Compound, Space group, Case, Theory, Remark, Formation energy per atom [eV/atom]
monoclinic As₂S₃, P2₁/c, "2D sheet, thickness 1 layer", DFT (LDA), doubtful: it includes the strain energy of another functional's geometry, -0.12
orthorhombic intermetallic MnFe₂, Fmmm, -, DFT-PBE, doubtful: it includes the strain energy of another functional's geometry, 0.09
rhombohedral ordered GaP₀.₆As₀.₄, R3m, -, r2SCAN+D4, doubtful: it includes the strain energy of another functional's geometry, -0.47
orthorhombic ordered In₀.₆Ga₀.₄P, Imm2, -, PET-MAD-S 1.6 (machine-learned potential), -, -0.41
triclinic tungsten chromium molybdenum nitride (W₄CrMoN₆), P1, -, DFT-PBE, -, -0.22
tetragonal LiZnPTe₄, I4̄, -, optB86b-vdW, doubtful: it includes the strain energy of another functional's geometry, -0.19
hexagonal Pt₆TaGeSi, P6̄, -, PET-OMAD-S (machine-learned potential), -, -0.48
ScZnInO4, R3m, -, WC, doubtful: it includes the strain energy of another functional's geometry, -2.32
orthorhombic Sb₂S₃, Pnma, "2D sheet, thickness 1 layer", PBE+D3, -, -0.19
Hg3SnS4, Cmmm, -, DFT-PBEsol, -, -0.22
trigonal tungsten chromium nitride (WCrN₂), P3m1, -, PET-OMat-S (machine-learned potential), -, -0.43
Hf2Se3S, P-3m1, -, PBE+D3(BJ), -, -1.42
tetragonal LaLu₃O₄Cl₄, I4mm, -, SevenNet-l3i5 (machine-learned potential), doubtful: it relaxed to a cell whose proportions differ from the given one's by over 8%, -3.09
hexagonal zirconium ruthenium silicide (ZrRuSi), P6̄2m, -, PW91, doubtful: it includes the strain energy of another functional's geometry, -0.93
trigonal GeSi₅C₅Sn, P3m1, -, MACE-MPA-0 (machine-learned potential), -, 0.15
NiPt2Fe3, C2/m, -, PET-OMat-S (machine-learned potential), -, -0.10
tetragonal LuB₂C₂, P4/mbm, -, DFT (r2SCAN), -, -0.53
WP, P-6m2, -, DFT-PBEsol, -, -0.49
FeCoPd2, Pmmm, -, PET-OMat-S (machine-learned potential), -, -0.01
L12 FeCu₃, Pm3̄m, -, DFT-PBEsol, not the ground state, 0.24
hexagonal intermetallic LuAl₃, P6₃/mmc, -, DFT (LDA), doubtful: it includes the strain energy of another functional's geometry, -0.42
Ga3TeSe2, -, sheet, PET-OMat-S (machine-learned potential), -, -0.50
rhombohedral scandium gallium oxide (ScGaO₃), R3c, -, DFT-PBEsol, -, -2.76
tetragonal intermetallic TaNiAl₂, I4̄m2, -, DFT (LDA), -, -0.22